* substrate-free Hf0.5Zr0.5O2 film 6 cation layers thick, cut parallel to the (001) plane of the monoclinic P21/c crystal, Hf/Zr alternating planes, 2×1 cell, bare surfaces, 2 Ga_Hf and 1 V_O per 53 Å² cell, dopants in the subsurface cation layer of the face whose vacuum level was lower before doping: PBEsol on r²SCAN+rVV10 geometries (remark: the same calculation in r2SCAN+rVV10 missed its lab check; includes a lasting rearrangement of the host; the doped film is only metastable with the dopants in the middle) segregation energy from the film's middle (negative if favorable) -0.289 eV per Ga